- Ti2Zr4BSb2 (Amm2): PBEsol enthalpy of formation -0.67 eV atom⁻¹
- Al4Ga3InAs8 (Cm), Ge at the As position (Ge_As) (site 5 of 8), 1 in 24: HSE06 calculated gap between the highest occupied and lowest unoccupied levels 0.000 eV
- SnInNi3Se2 (R-3m), neutral Se interstitial (Se_i), 28-atom cell, from the pure elements: r2SCAN-L (remark: doubtful: it includes the strain energy of another functional's geometry) E_form 2.94 eV
- Ir3Ca5O12 (P-62m), Sn at the Ir position (Sn_Ir), 1 in 6: HSE06 N(E) within ~0.4 eV of EF 0.205 states/eV per atom